DFT results

Hf2ZrZn6 (P6/mmm) by DFT-r2SCAN → Fermi-level density of states g(EF) in the presence of SOC 0.61 per eV per atom, E_coh with spin-orbit coupling 3.24 eV/atom
Sn3S (Pmm2) by r2SCAN+rVV10 → Fermi-level density of states g(EF) in the presence of SOC 0.34 per eV per atom